Compound	Symmetry	Case	Method	Remark	Result
Li3Tl	Fm-3m	-	r²SCAN	-	density of states within about 0.4 eV of the Fermi energy 0.370 states/eV per atom
CaZnSn	F-43m	Ga substituting for Sn, 1 in 8	vdW-DF2	-	density of states within about 0.4 eV of the Fermi energy 0.194 states/eV per atom
Mg2Sc2Cu	I4/mmm	neutral Mg vacancy, 25-atom cell	SCAN+rVV10	doubtful: the average over energy may be far from the value at the Fermi level itself, and can even change the other way	density of states within about 0.4 eV of the Fermi energy 0.766 states/eV per atom
HfZrN2	P-6m2	Ta substitutional on Hf, 25% Ta	r2SCAN+SOC	-	density of states within about 0.4 eV of the Fermi energy 0.279 states/eV per atom
δ-AuSn	-	Pd substitutional on Sn, 6.25% Pd	r²SCAN	-	density of states within about 0.4 eV of the Fermi energy 0.354 states/eV per atom
Ta9VMo6	Cm	far pair	optB86b-vdW	-	density of states within about 0.4 eV of the Fermi energy 0.922 states/eV per atom
Y2Ir3PtSi4	P-4m2	neutral Ir vacancy (4-fold site), 30-atom cell	v2-sregTM	-	density of states within about 0.4 eV of the Fermi energy 0.466 states/eV per atom
Sc6O	P-31m	neutral O vacancy, 28-atom cell	HSE06	-	density of states within about 0.4 eV of the Fermi energy 1.110 states/eV per atom
CsCl-type CoSi	Pm-3m	-	r²SCAN	-	density of states within about 0.4 eV of the Fermi energy 0.493 states/eV per atom; spin polarization ratio near the Fermi energy -63.54 %; maximum site-projected spin moment 0.966 μ_B
RuCu4Ni4	I4/mmm	-	HSE06	-	density of states within about 0.4 eV of the Fermi energy 0.311 states/eV per atom; spin polarization ratio near the Fermi energy -27.28 %; maximum site-projected spin moment 1.735 μ_B; RuNi8–RuCu8 mixing energy (I4/mmm endmembers as reference) 14.53 meV atom⁻¹
Y3GeTe2	P-3m1	neutral interstitial H atom, 24-atom cell	PBEsol	-	density of states within about 0.4 eV of the Fermi energy 0.303 states/eV per atom
Cu4ZnAl3	Pmma	-	PBEsol	-	density of states within about 0.4 eV of the Fermi energy 0.212 states/eV per atom
Rh2AgSe4	I41/amd	neutral Rh interstitial, 28-atom cell	r2SCAN+rVV10	-	density of states within about 0.4 eV of the Fermi energy 0.370 states/eV per atom
Ca4Rh3H12	Im-3m	F substitutional on H (1-fold site), 1 in 24	PBEsol	doubtful	density of states within about 0.4 eV of the Fermi energy 0.144 states/eV per atom
La3Ga3Al8	Immm	Ge substitutional on Ga (12-fold site), 1 in 9	r2SCAN+SOC	-	density of states within about 0.4 eV of the Fermi energy 0.347 states/eV per atom
Hf4CuZn3	P4/mmm	neutral Hf antisite on the Cu site, 32-atom cell	r²SCAN	-	density of states within about 0.4 eV of the Fermi energy 0.716 states/eV per atom
ZrNbAl4	F-43m	Hf substituting for Zr, 1 in 4	r²SCAN	-	density of states within about 0.4 eV of the Fermi energy 0.401 states/eV per atom
MnCo2Sn	Fm-3m	As substitutional on Mn, 1 in 8	PBEsol	-	density of states within about 0.4 eV of the Fermi energy 0.433 states/eV per atom; spin polarization ratio near the Fermi energy 34.52 %; net spin magnetization integrated over the cell 38.08 μ_B; maximum site-projected spin moment 3.235 μ_B
VWCr2	Fm-3m	-	LDA	-	density of states within about 0.4 eV of the Fermi energy 0.615 states/eV per atom
SrCo2GeN	Cmcm	neutral Co antisite on the Ge site, 30-atom cell	PBEsol	-	density of states within about 0.4 eV of the Fermi energy 0.666 states/eV per atom; spin polarization ratio near the Fermi energy -2.55 %; net spin magnetization integrated over the cell 3.811 μ_B; maximum site-projected spin moment 1.843 μ_B
HfNiP	Pnma	-	r2SCAN+rVV10	-	density of states within about 0.4 eV of the Fermi energy 0.462 states/eV per atom
Sc3AgAl3Ge2	P31m	neutral Al-on-Sc antisite, 27-atom cell	MN12-SX	-	density of states within about 0.4 eV of the Fermi energy 0.367 states/eV per atom
Ge6Si5C3	Cm	N substitutional on C (next to 4 Ge), 1 in 6	r2SCAN+SOC	-	density of states within about 0.4 eV of the Fermi energy 0.098 states/eV per atom
La2Ag3Cu2	C2/m	Au substitutional on Ag (11-fold site), 1 in 12	r2SCAN+SOC	-	density of states within about 0.4 eV of the Fermi energy 0.588 states/eV per atom